Simulation summary

- AlHfS₂ (R-3m), at the lattice parameters of HfInS₂: LDA electronic density of states near the Fermi level (within about 0.2 eV) 0.439 states/eV per atom, mean Fermi speed 5.633 10⁵ m/s
- ZnHgSn₂S₄ (Cm): PBEsol calculated Eg^dir 0.425 eV
- Ta3In2S6 (R32): PBEsol ΔEf -1.02 eV atom⁻¹
- Fe3AlInSi3 (P-1), -2% biaxial strain in the (001) plane: PBEsol average in-plane stress (tensile positive) -7.513 GPa
- In₄AuAgZr₂ (Amm2): SOGGA ΔEf -0.30 eV atom⁻¹
- Sn₄Ni₂La₅ (Pbam): PBE calculated band gap on the k-point mesh, which may exceed the true gap (0 if below 0.1 eV) 0.00 eV
- Co₃W (Pm-3n), ISPIN = 1: r2SCAN calculated energy gap 0.00 eV
- PtSnS₄ (P-4m2): LAK (remark: doubtful: it includes the strain energy of another functional's geometry) ΔEf -0.51 eV atom⁻¹
- AlIn₅As₄Sb₂ (P3m1): PBEsol elastic constant C44 21.71 GPa, Poisson's ratio νH in the Hill approximation 0.298, hardness (Vickers, empirical estimate) 3.652 GPa, longitudinal acoustic velocity (polycrystalline average) 3.947 km s⁻¹, polycrystalline transverse sound velocity 2.116 km s⁻¹, θD from elastic constants 228.2 K
- Mo₃TaSe₆Te₂ (Cm): rVV10 ΔEf -0.50 eV atom⁻¹
- PdMoS₄ (P2₁/c): r2SCAN mean bond length between the S site and its 4 nearest neighbours 2.422 Å
- BiScBa₂N₆ (P4/mmm): HSE06 average volume per atom 15.9 Å³ per atom
- Hg₃AsCl₃ (Pm): optB88-vdW (remark: doubtful: the gap is so narrow that the bands may be crossed or inverted) calculated energy gap 0.13 eV
- CGa₄I₆O (R3m), 1 GPa: rVV10 average volume per atom 33.2 Å³ per atom
- Rh₃Pt₅ (R-3m): r2SCAN density 18.05 g/cm³, ⟨dNN⟩ 2.751 Å, length of lattice vector a 5.512 Å, c lattice constant 13.47 Å, mean bond length between the Rh site and its 12 nearest neighbours 2.754 Å
- AuCs₂I₃Br₂ (P-1): r2SCAN average volume per atom 44.8 Å³ per atom
- C₄Te₆ (P2₁/c), 2 GPa: HSE06+D3(BJ) average volume per atom 22.7 Å³ per atom
- Fe₂CrCSn (P4/mmm): r2SCAN ΔEf 0.15 eV atom⁻¹
- AgYPo2 (R-3m): r2SCANh calculated energy gap 1.41 eV
- NbHfSe₂Te₂ (C2/m), +1% (100) biaxial strain, out-of-plane dimension fixed: r2SCAN+rVV10 ⟨dNN⟩ 2.702 Å, shortest Nb–X distance (X in the first shell) 2.638 Å, longest Nb bond length in the first coordination shell 2.817 Å
- Cu₂PtFe (I-4m2): PBEsol softest optical mode frequency at q = 0 (negative if unstable) 147.3 cm⁻¹
- Ga₃PtY₄ (Imm2), 0.5 GPa: PBEsol calculated energy gap 0.00 eV
- AsCl₅ (C2/m), 2 GPa: rev-vdW-DF2 calculated Eg^dir 1.005 eV
- Rh3NiAl6 (Amm2), at 12 GPa: r2SCAN longest Rh bond length in the first coordination shell 3.021 Å, volumetric strain -5.856 %
- Al₅P₂AsSb₂ (Imm2): PET-OMAD-S (machine-learned potential) average volume per atom 24.0 Å³ per atom
- K2WF6 (P-62m): HSE06 calculated energy gap 0.00 eV
- Al₅Ni₂Co₂W (R3m): PET-OMat-S (machine-learned potential) elastic constant C44 59.42 GPa, Poisson's ratio νH in the Hill approximation 0.343, longitudinal acoustic velocity (polycrystalline average) 5.717 km s⁻¹, polycrystalline transverse sound velocity 2.797 km s⁻¹, θD from elastic constants 401.2 K
- Cd₃HgSe₂Te₂ (R3m), ε_biax = -2% in the (10-10) plane: HSE06 calculated energy gap 0.61 eV
- La₄Eu₄Sb₃As (Amm2): r2SCAN ΔEf -1.09 eV atom⁻¹
- Al₃FeMn₂ (P4/mmm), ε_biax = +1% in the (001) plane: PBEsol perpendicular strain ε⊥ along the (001) normal -1.171 %
- AlTiSe₃ (Pnma): SOGGA total magnetic moment per atom 0.20 Bohr magnetons per atom
- GeSb₂S₄ (R3m): r2SCAN+rVV10 ΔEf -0.26 eV atom⁻¹